First-principles data

formula	system	method	remark	adsorption energy (negative if bound) [eV]
Si(100)-(2×1) with one Cl on each dimer atom and adsorbed SiCl4	molecular adsorption, coverage 0.85 nm⁻²	RPBE-D3//r²SCAN+rVV10	not checked against measurements	-0.25
acetic acid adsorbed on bare α-quartz SiO2(0001), closed by siloxane bridges	coverage 0.70 per nm², intact	RPBE-D3//r²SCAN+rVV10	not checked against measurements	-0.33
MeOH adsorbed on bare monoclinic HfO2(-111)	molecular adsorption, coverage 0.76 nm⁻²	RPBE-D3//r²SCAN+rVV10	-	-1.17